First-principles data

## amorphous TiO2 with 4.1 OH per nm², reaction O-H* + MoO2Cl2 → O-MoO2Cl* + HCl at a full inhibitor layer of butylphosphonic acid (bound by BuPO3H2 + OH* → PC4H10O3* + H2O; 3.4 per nm²), 1.46 nm² cell
r²SCAN+rVV10 results
remark: not checked against measurements; a higher saddle may lie on the way; an unconfirmed saddle; one patch of a glass that a learned potential made
transition-state energy relative to the separated reactants: 2.23 eV
activation energy E$_a$ referenced to the adsorbed state: 2.94 eV
E$_{TS}$(inhibited) − E$_{TS}$(uninhibited), each at its best site: 3.10 eV

## a-Al$_2$O$_3$ (7.2 OH/nm²), reaction O-H* + AlMe3 → O-AlMe2* + CH4 (AlMe3 = trimethylaluminium) at a full inhibitor layer of bis(dimethylamino)dimethylsilane (bound by SiMe2(NMe2)2 + H* → SiC4H12N* + C2H7N; 1.8 per nm²), less one molecule per cell,, 1.11 nm² supercell
rev-vdW-DF2//r²SCAN+rVV10 results
remark: not checked against measurements; one patch of a glass that a learned potential made; the slab has a lower form
transition-state energy relative to the separated reactants: -0.82 eV
activation energy E$_a$ referenced to the adsorbed state: 0.75 eV
E$_{TS}$(inhibited) − E$_{TS}$(uninhibited), each at its best site: 0.49 eV
adsorbed-product state energy with respect to the isolated reactants: -2.77 eV
ΔE, separated reactants → separated products: -2.53 eV

## a-HfO$_2$ (6.7 OH/nm²), reaction O-H* + Ru(tmm)(CO)3 → O-Ru(CO)3(tmm·H)* (Ru(tmm)(CO)3 = tricarbonyl(trimethylenemethane)ruthenium) at a full inhibitor layer of (dimethylamino)trimethylsilane (bound by SiMe3(NMe2) + H* → SiC3H9* + C2H7N; 2.5 per nm²), 1.19 nm² supercell
r²SCAN+rVV10 results
remark: not checked against measurements; from a constrained structure, not a true saddle; one patch of a glass that a learned potential made
transition-state energy relative to the separated reactants: 1.49 eV
activation energy E$_a$ referenced to the adsorbed state: 2.21 eV
E$_{TS}$(inhibited) − E$_{TS}$(uninhibited), each at its best site: 1.19 eV

## bare W(110), reaction [C5H7O2]* + Hf(MeCp)2Me(OMe) → Me* + [C5H7O2]Hf(MeCp)2(OMe)* (Hf(MeCp)2Me(OMe) = methoxo(methyl)bis(methylcyclopentadienyl)hafnium) at a full inhibitor layer of acetylacetone (enol) (bound by Hacac → C5H7O2* + ½ H2; 2.7 per nm²), 1.48 nm² cell
optB88-vdW//r²SCAN+rVV10 results
remark: not checked against measurements; an unconfirmed saddle
transition-state energy relative to the separated reactants: 1.90 eV
activation energy E$_a$ referenced to the adsorbed state: 2.88 eV

## bare Cu(111) slab, reaction Ru(EtCp)2 → C14H17Ru* + H* (by C-H scission; Ru(EtCp)2 = bis(ethylcyclopentadienyl)ruthenium) at a full inhibitor layer of methanesulfonic acid (bound by MeSO3H → CH3SO3* + ½ H2; 5.4 per nm²), less one molecule per cell,, 1.48 nm² supercell
r²SCAN+rVV10 results
remark: not checked against measurements; the inhibitors move aside, over an unknown barrier; the reference layer relaxed to a lower form
transition-state energy relative to the separated reactants: 0.96 eV
activation energy E$_a$ referenced to the adsorbed state: 1.80 eV
E$_{TS}$(inhibited) − E$_{TS}$(uninhibited), each at its best site: 1.00 eV
adsorbed-product state energy with respect to the isolated reactants: 0.28 eV

## amorphous SiO2 with 4.1 OH per nm², reaction O-[C3H9Si]* + InCp → O-In* + [C3H9Si]C5H5 (InCp = (cyclopentadienyl)indium) at a full inhibitor layer of (dimethylamino)trimethylsilane (bound by SiMe3(NMe2) + H* → SiC3H9* + C2H7N; 2.8 per nm²), less one molecule per cell,, 1.45 nm² cell
r²SCAN+rVV10 results
remark: not checked against measurements; one patch of a glass that a learned potential made; the slab has a lower form
transition-state energy relative to the separated reactants: 2.06 eV
activation energy E$_a$ referenced to the adsorbed state: 2.64 eV
adsorbed-product state energy with respect to the isolated reactants: 0.59 eV
ΔE, separated reactants → separated products: 1.38 eV

## bare C54 TiSi$_2$(001) surface, reaction HfCl4 → HfCl3* + Cl* at a full inhibitor layer of butanethiol (bound by BuSH → C4H9S* + H*; 5.1 per nm²), 1.57 nm² supercell
optB88-vdW//r²SCAN+rVV10 results
remark: not checked against measurements; an unconfirmed saddle; the inhibitors move aside, over an unknown barrier; the slab has a lower form
transition-state energy relative to the separated reactants: 2.01 eV
activation energy E$_a$ referenced to the adsorbed state: 2.57 eV
E$_{TS}$(inhibited) − E$_{TS}$(uninhibited), each at its best site: 5.23 eV

## amorphous Si$_3$N$_4$ surface with 4.3 NH$_2$ nm⁻² and 4.3 NH nm⁻², reaction Mo(NMe2)4 → MoC8H24N4* (in which the surface's N-Si bond parts; Mo(NMe2)4 = tetrakis(dimethylamido)molybdenum), 1.16 nm² supercell
ωB97M-V//r²SCAN+rVV10 results
remark: r2SCAN+rVV10 missed its lab check on barriers; a structure isn't fully relaxed; its edge-sharing tetrahedra may be unusually reactive; one patch of a glass that a learned potential made; the slab has a lower form
transition-state energy relative to the separated reactants: 0.47 eV

## bare Co(0001) slab, reaction HfCl4 → HfCl3* + Cl* at a full inhibitor layer of aniline (bound by aniline → C6H6N* + ½ H2; 2.0 per nm²), less one molecule per cell,, 1.47 nm² supercell
r²SCAN+rVV10 results
remark: not checked against measurements; an unconfirmed saddle
transition-state energy relative to the separated reactants: -2.42 eV
activation energy E$_a$ referenced to the adsorbed state: 0.11 eV
E$_{TS}$(inhibited) − E$_{TS}$(uninhibited), each at its best site: -0.35 eV

## amorphous CaMgSi2O6, reaction Ca-O + H2O → Ca-OH + H-O of one molecule with one Ca-O bond, at one 2.24 Å bond picked for a low transition state, with the attacked Ca bonded to 5 O, and the leaving O to 1 Si, 1 Mg and 1 Ca at angles of 99° and 107° to the bond
r²SCAN+rVV10 results
remark: barely checked against measurements; a learned potential made the glass; other bonds change too; probably about 0.2 eV too low, to judge by coupled cluster on molecules; the search is unsure in glasses with a metal; the attacked bond doesn't fully break
E$_{TS}$ (vs. free gas + empty glass): -0.56 eV
E$_a$ (from the molecule's lowest state next to the bond): 0.28 eV

## bare Ru(0001) slab, reaction MoCl5 → MoCl5* (between the inhibitors) at a full inhibitor layer of butanal (bound by butanal → C4H7O* + ½ H2; 3.8 per nm²), 1.57 nm² supercell
rev-vdW-DF2//r²SCAN+rVV10 results
remark: not checked against measurements; the top may be a constrained point on the way into the layer
transition-state energy relative to the separated reactants: -0.96 eV

## bare Mo(110), reaction AlEt3 → C6H14Al* + H* (by C-H scission; AlEt3 = triethylaluminium) at a full inhibitor layer of butanethiol (bound by BuSH → C4H9S* + ½ H2; 5.9 per nm²), less one molecule per cell,, 1.54 nm² cell
optB88-vdW//r²SCAN+rVV10 results
remark: not checked against measurements; an unconfirmed saddle; the inhibitors move aside, over an unknown barrier; the top may be a constrained point on the way into the layer
transition-state energy relative to the separated reactants: 1.41 eV
activation energy E$_a$ referenced to the adsorbed state: 2.20 eV
E$_{TS}$(inhibited) − E$_{TS}$(uninhibited), each at its best site: 3.14 eV